Computed values

Calculations on Sc3As2 (Pnma) with DFT-r2SCAN yield a reflectance at 450 nm of 38 %, a reflectance at 550 nm of 33 %, a reflectance at 633 nm of 28 % and a reflectance at 650 nm of 28 %.
With r²SCAN shifted to the HSE06 gap, we obtain for LaSnF7 (P2_1) a photon energy at which the direct absorption coefficient reaches 1 μm⁻¹ of 7.99 eV, a calculated absorption threshold measured from the band-gap energy of 0.23 eV, a photon energy at which the direct absorption coefficient reaches 10 μm⁻¹ of 8.75 eV, a 589 nm absorption coefficient due to k-conserving transitions of 0.00 per μm and an ideal solar conversion efficiency of a 0.5 micron thick PV cell without phonon-assisted absorption of 0.0 %.